Simulation summary

crystal  symmetry  functional  cell volume per atom [Å³/atom]
SrIrBe  P4/nmm, tetragonal  r²SCAN+rVV10  24.6